Computed values

Q: What does r2SCAN+D4 give for the (100) facet of K2TlPO4 [Imm2] (d_slab = 14.2 Å)?
A: The VBM depth below vacuum is 5.3 eV.

Task: estimate the r²SCAN result for Li substituting for Cu (site 2 of 2) in Ag5Cu3 [Pmm2] (on 1 of 12 sublattice sites).
Answer: substitution energy E_sub -0.5 eV

Task: estimate the r2SCAN+rVV10 result for a neutral Hg-on-Te antisite (site 3 of 3) in Hg7STe6 [I-4m2] (28-atom cell) (remark: doubtful: the moment doesn't fit the electron count, so bands are partly filled on this k-mesh).
Answer: cell spin magnetic moment 0.816 Bohr magnetons and largest atomic spin magnetic moment 0.053 Bohr magnetons

Q: What does vdW-DF-cx give for the (100) facet of Sc2Cr2CSi2 [C2/m] (d_slab = 12.7 Å)?
A: The work function is 3.4 eV.

Q: What does SOGGA give for a neutral Zr monovacancy in Hf3Zr3NiSb2 [P31m] (27-atom simulation cell, with respect to the elemental phases) (remark: doubtful: it includes the strain energy of another functional's geometry)?
A: The E_form is 3.5 eV.

Task: estimate the optB86b-vdW result for Ti3MoRuCo [P4mm].
Answer: density of states within about 0.4 eV of the Fermi energy 0.809 states/eV per atom

Task: estimate the TM result for a (10-10) film of Pd2Ga2Al (about 11 Å thick (on the ordered crystal's own axes)).
Answer: work function 4.6 eV

Q: What does MACE-MPA-0 (machine-learned potential) give for HfTi3Pt6Ni6 [Fmm2]?
A: The shear sound speed (polycrystalline) is 2.812 km/s and the Debye temperature (elastic) is 388.3 K.

Q: What does r²SCAN give for a neutral Zn-on-Mn antisite in MnCoZn2 [P4mm] (32-atom cell, from the pure elements)?
A: The E_form is 0.3 eV.

Task: estimate the r²SCAN result for Sc substituting for Y in Mg3Y2Cu [R-3m] (on 1 of 8 sublattice sites).
Answer: substitution energy E_sub 0.3 eV

Task: estimate the GGA-PBEsol result for Ba2VS4 [I4/mmm].
Answer: E_f -1.6 eV per atom

Q: What does HSE give for the (110) facet of RuAl8 [I4/mmm] (d_slab = 11.9 Å)?
A: The computed energy gap is 0.0 eV.